Compound; Symmetry; System; Functional; Remark; Computed electronic band gap [eV]
HfSn2S4Se2; -; sheet, -1.2% in-plane biaxial strain; PBE; -; 0.64
Ga4SeS3; Pm; -; HSE06@PBE; -; 2.58
monoclinic H2CdGeO4; Pm; biaxially strained by -1% in the (001) plane; HSE06@PBE; -; 3.09
trigonal ordered Ga0.5Al0.5As0.5Sb0.5; P3m1; under uniaxial strain of -0.5% in the [1-100] direction; r²SCAN; doubtful: so small a gap may close between the k-points; 0.07